First-principles data

Within PBEsol (partly with r2SCAN force constants) + T-matrix and Boltzmann transport, a Sn dopant on a C site in beta-silicon carbide (neutral, 1e20 defects/cm³) (remark: the same calculation in r2SCAN missed its lab check) is found to have a mean defect scattering rate of 2 THz phonons of 2.4 ns⁻¹, a mean defect scattering rate of 3 THz phonons of 67 ns⁻¹, a mean defect scattering rate of 4 THz phonons of 450 ns⁻¹, a mean defect scattering rate of 6 THz phonons of 62 ns⁻¹, a mean defect scattering rate of 8 THz phonons of 140 ns⁻¹ and a mean defect scattering rate of 12 THz phonons of 120 ns⁻¹.

Substitutional Ce in cubic diamond (carbon) (neutral, 1e20 defects/cm³) was studied in r2SCAN + T-matrix and Boltzmann transport (remark: this method missed its lab check), where its mean defect scattering rate of 4 THz phonons equals 1800 ns⁻¹, its mean defect scattering rate of 6 THz phonons equals 41 ns⁻¹, its mean defect scattering rate of 8 THz phonons equals 39 ns⁻¹, its mean defect scattering rate of 12 THz phonons equals 76 ns⁻¹, its mean defect scattering rate of 16 THz phonons equals 150 ns⁻¹ and its mean defect scattering rate of 24 THz phonons equals 150 ns⁻¹.

Within r2SCAN + T-matrix and Boltzmann transport, an As dopant on a B site in cubic boron nitride (BN) in F-43m (neutral, 1e20 defects/cm³) (remark: this method missed its lab check) is found to have a mean defect scattering rate of 3 THz phonons of 1.3 ns⁻¹, a mean defect scattering rate of 4 THz phonons of 5.7 ns⁻¹, a mean defect scattering rate of 6 THz phonons of 200 ns⁻¹, a mean defect scattering rate of 8 THz phonons of 350 ns⁻¹, a mean defect scattering rate of 12 THz phonons of 250 ns⁻¹ and a mean defect scattering rate of 16 THz phonons of 170 ns⁻¹.

Within PBEsol (partly with r2SCAN force constants) + T-matrix and Boltzmann transport, a Ni interstitial in silicon (Si) (neutral, 1e20 defects/cm³) (remark: the same calculation in r2SCAN missed its lab check; rough, as an atom is too loosely held to be harmonic) is found to have a mean defect scattering rate of 1 THz phonons of 0.27 ns⁻¹, a mean defect scattering rate of 1.5 THz phonons of 60 ns⁻¹, a mean defect scattering rate of 2 THz phonons of 8.4 ns⁻¹, a mean defect scattering rate of 3 THz phonons of 110 ns⁻¹, a mean defect scattering rate of 4 THz phonons of 86 ns⁻¹ and a mean defect scattering rate of 6 THz phonons of 120 ns⁻¹.

An Au dopant on a Ga site in gallium(III) nitride (GaN) (charge +1, 3 unpaired electrons, no free-carrier scattering, 1e20 defects/cm³) was studied in PBEsol (partly with r2SCAN force constants) + T-matrix and Boltzmann transport (remark: the same calculation in r2SCAN missed its lab check on dopants that give free carriers; the defect's scattering is probably a little low; leaves out scattering by the defect's spin or reorientation; from a small supercell, whose images affect the defect strongly), where its mean defect scattering rate of 1 THz phonons equals 0.40 ns⁻¹, its mean defect scattering rate of 1.5 THz phonons equals 6.1 ns⁻¹, its mean defect scattering rate of 2 THz phonons equals 280 ns⁻¹, its mean defect scattering rate of 3 THz phonons equals 37 ns⁻¹, its mean defect scattering rate of 4 THz phonons equals 37 ns⁻¹ and its mean defect scattering rate of 6 THz phonons equals 55 ns⁻¹.

Interstitial O in zinc-blende AlAs in F-43m (charge -2, no free-carrier scattering, 1e20 defects/cm³) was studied in r2SCAN + T-matrix and Boltzmann transport (remark: this method missed its lab check on dopants that give free carriers; the defect's scattering is probably a little low), where its mean defect scattering rate of 0.5 THz phonons equals 0.042 ns⁻¹, its mean defect scattering rate of 1 THz phonons equals 0.74 ns⁻¹, its mean defect scattering rate of 1.5 THz phonons equals 4.1 ns⁻¹, its mean defect scattering rate of 2 THz phonons equals 16 ns⁻¹, its mean defect scattering rate of 3 THz phonons equals 100 ns⁻¹ and its mean defect scattering rate of 4 THz phonons equals 140 ns⁻¹.

Within HSE06 (partly with r2SCAN force constants) + T-matrix and Boltzmann transport, an Al dopant on a B site in zinc-blende boron phosphide (neutral, 1e20 defects/cm³) (remark: the same calculation in r2SCAN missed its lab check) is found to have a mean defect scattering rate of 1.5 THz phonons of 0.050 ns⁻¹, a mean defect scattering rate of 2 THz phonons of 0.17 ns⁻¹, a mean defect scattering rate of 3 THz phonons of 0.98 ns⁻¹, a mean defect scattering rate of 4 THz phonons of 4.4 ns⁻¹, a mean defect scattering rate of 6 THz phonons of 200 ns⁻¹ and a mean defect scattering rate of 8 THz phonons of 140 ns⁻¹.

An O dopant on a Ge site in zinc-blende GeSi in F-43m (ordered model, neutral, O relaxed off the site, like an interstitial beside a vacancy, 1e20 defects/cm³) was studied in r2SCAN + T-matrix and Boltzmann transport (remark: this method missed its lab check; the real, disordered material conducts heat much less well), where its mean defect scattering rate of 0.5 THz phonons equals 0.077 ns⁻¹, its mean defect scattering rate of 1 THz phonons equals 1.6 ns⁻¹, its mean defect scattering rate of 1.5 THz phonons equals 16 ns⁻¹, its mean defect scattering rate of 2 THz phonons equals 110 ns⁻¹, its mean defect scattering rate of 3 THz phonons equals 75 ns⁻¹ and its mean defect scattering rate of 4 THz phonons equals 110 ns⁻¹.

A Si dopant on an Al site in aluminum nitride (AlN) (charge +1, no free-carrier scattering, 1e20 defects/cm³) was studied in r2SCAN + T-matrix and Boltzmann transport (remark: this method missed its lab check on dopants that give free carriers; the defect's scattering is probably a little low), where its mean defect scattering rate of 2 THz phonons equals 0.021 ns⁻¹, its mean defect scattering rate of 3 THz phonons equals 0.12 ns⁻¹, its mean defect scattering rate of 4 THz phonons equals 0.45 ns⁻¹, its mean defect scattering rate of 6 THz phonons equals 3.3 ns⁻¹, its mean defect scattering rate of 8 THz phonons equals 21 ns⁻¹ and its mean defect scattering rate of 12 THz phonons equals 20 ns⁻¹.

Within HSE06 (partly with r2SCAN force constants) + T-matrix and Boltzmann transport, a Sb dopant on a Zn site in zinc(II) oxide (ZnO) (charge +1, no free-carrier scattering, 1e20 defects/cm³) (remark: the same calculation in r2SCAN missed its lab check on dopants that give free carriers; the defect's scattering is probably a little low) is found to have a mean defect scattering rate of 1.5 THz phonons of 200 ns⁻¹, a mean defect scattering rate of 2 THz phonons of 150 ns⁻¹, a mean defect scattering rate of 3 THz phonons of 52 ns⁻¹ and a mean defect scattering rate of 4 THz phonons of 55 ns⁻¹.

A vacancy on Mg's site in MgO in Fm-3m (charge -2, no free-carrier scattering, 1e20 defects/cm³) was studied in r2SCAN + T-matrix and Boltzmann transport (remark: this method missed its lab check on dopants that give free carriers; the defect's scattering is probably a little low; the change in the bonds probably reaches beyond the atoms calculated; a lower structure may have been missed; this charge state may not be the stable one), where its mean defect scattering rate of 2 THz phonons equals 0.38 ns⁻¹, its mean defect scattering rate of 3 THz phonons equals 1.9 ns⁻¹, its mean defect scattering rate of 4 THz phonons equals 6.6 ns⁻¹, its mean defect scattering rate of 6 THz phonons equals 53 ns⁻¹, its mean defect scattering rate of 8 THz phonons equals 140 ns⁻¹ and its mean defect scattering rate of 12 THz phonons equals 190 ns⁻¹.

Within r2SCAN + T-matrix and Boltzmann transport, a Fe interstitial in bixbyite indium(III) oxide (charge +3, 5 unpaired electrons, no free-carrier scattering, 1e20 defects/cm³) (remark: this method missed its lab check on dopants that give free carriers; the defect's scattering is probably a little low; leaves out scattering by the defect's spin or reorientation) is found to have a mean defect scattering rate of 0.5 THz phonons of 0.77 ns⁻¹, a mean defect scattering rate of 1 THz phonons of 47 ns⁻¹, a mean defect scattering rate of 1.5 THz phonons of 210 ns⁻¹, a mean defect scattering rate of 2 THz phonons of 92 ns⁻¹, a mean defect scattering rate of 3 THz phonons of 160 ns⁻¹ and a mean defect scattering rate of 4 THz phonons of 150 ns⁻¹.

Within r2SCAN + T-matrix and Boltzmann transport, a Ge dopant on a P site in B3 aluminium phosphide (charge -1, no free-carrier scattering, 1e20 defects/cm³) (remark: this method missed its lab check on dopants that give free carriers; the defect's scattering is probably a little low) is found to have a mean defect scattering rate of 1 THz phonons of 0.11 ns⁻¹, a mean defect scattering rate of 1.5 THz phonons of 0.75 ns⁻¹, a mean defect scattering rate of 2 THz phonons of 4.1 ns⁻¹, a mean defect scattering rate of 3 THz phonons of 140 ns⁻¹, a mean defect scattering rate of 4 THz phonons of 86 ns⁻¹ and a mean defect scattering rate of 6 THz phonons of 65 ns⁻¹.

Oxygen vacancies in rhombohedral indium gallium zinc oxide (ZnInGaO4) in R3m (ordered model, (1 Ga + 3 In)-coordinated O site, neutral, 1e20 defects/cm³) was studied in HSE06 (partly with r2SCAN force constants) + T-matrix and Boltzmann transport (remark: the same calculation in r2SCAN missed its lab check; the real, disordered material conducts heat much less well; a lower structure may have been missed; this charge state may not be the stable one), where its mean defect scattering rate of 0.5 THz phonons equals 0.062 ns⁻¹, its mean defect scattering rate of 1 THz phonons equals 1.1 ns⁻¹, its mean defect scattering rate of 1.5 THz phonons equals 8.6 ns⁻¹, its mean defect scattering rate of 2 THz phonons equals 120 ns⁻¹, its mean defect scattering rate of 3 THz phonons equals 59 ns⁻¹ and its mean defect scattering rate of 4 THz phonons equals 87 ns⁻¹.

Within r2SCAN + T-matrix and Boltzmann transport, a Co dopant on a Ga site in beta-gallium(III) oxide in C2/m (octahedral Ga site, neutral, 1e20 defects/cm³) (remark: this method missed its lab check) is found to have a mean defect scattering rate of 1.5 THz phonons of 0.31 ns⁻¹, a mean defect scattering rate of 2 THz phonons of 1.1 ns⁻¹, a mean defect scattering rate of 3 THz phonons of 4.4 ns⁻¹, a mean defect scattering rate of 4 THz phonons of 21 ns⁻¹ and a mean defect scattering rate of 6 THz phonons of 49 ns⁻¹.

Within r2SCAN + T-matrix and Boltzmann transport, a Sc dopant on an In site in indium(III) phosphide (InP) (neutral, 1e20 defects/cm³) (remark: this method missed its lab check) is found to have a mean defect scattering rate of 0.5 THz phonons of 0.070 ns⁻¹, a mean defect scattering rate of 1 THz phonons of 1.5 ns⁻¹, a mean defect scattering rate of 1.5 THz phonons of 12 ns⁻¹, a mean defect scattering rate of 2 THz phonons of 31 ns⁻¹ and a mean defect scattering rate of 3 THz phonons of 77 ns⁻¹.